{"compound": "Pd5SiSn", "space_group": "No. 160", "method": "DFT-PBEsol", "electronic DOS in a window of about ±0.2 eV centered on the Fermi energy [states/eV per atom]": 0.505}
{"compound": "Na2O (sodium oxide)", "space_group": "No. 224", "system": "keeping the Ag2O lattice", "method": "DFT (LDA)", "remark": "doubtful", "hole eff. mass (directional harmonic avg.) [mₑ]": 0.733}
{"compound": "ordered Ge0.5Si0.5O2", "space_group": "No. 69", "method": "DFT-PBE", "atomic volume [Å^3/atom]": 20.1}
{"compound": "SiCl3", "space_group": "No. 12", "system": "shear strain of +2.25% between the [010] and [100] directions", "method": "rev-vdW-DF2", "remark": "without LO-TO splitting", "ω_max(Γ) [cm⁻¹]": 597}
{"compound": "BiGaO3 (bismuth gallium oxide)", "space_group": "No. 161", "method": "GLLB-SC", "theoretical energy band gap [eV]": 5.08}
{"compound": "Sn2HfRuO6 (tin hafnium ruthenium oxide)", "space_group": "No. 123", "method": "MACE-MPA-0 (machine-learned potential)", "atomic volume [Å^3/atom]": 13.5}
{"compound": "LuLaTa2O8 (lutetium lanthanum tantalum oxide)", "space_group": "No. 3", "method": "DFT-PBEsol", "electron effective mass [mₑ]": 1.77}
{"compound": "intermetallic Cr3Fe3GaBi", "space_group": "No. 6", "system": "-4.5% [100] uniaxial strain", "method": "PET-OMat-S (machine-learned potential)", "atomic volume [Å^3/atom]": 13.8}